{"formula": "GeSi3", "sg": "Pmma", "case": "neutral germanium self-interstitial, 32-site supercell, μ_Si at the Si-rich limit", "xc": "DFT-LDA", "remark": "doubtful: it includes the strain energy of another functional's geometry", "ΔE_f [eV]": 3.10}
{"formula": "hafnium(IV) selenide", "sg": "P6_3/mmc", "case": "2D sheet, thickness of 4 layers", "xc": "PBE+D3(BJ)", "⟨d_NN⟩ [Å]": 2.690}
{"formula": "α-PbF2", "sg": "Pnma", "case": "(010) surface, 7.7 Å film", "xc": "DFT-LDA", "ionization potential [eV]": 6.92}
{"formula": "FeAl", "sg": "Pm-3m", "case": "(110) surface, 6.2 Å film", "xc": "MEAM (force field)", "surface formation energy [J/m²]": 1.66}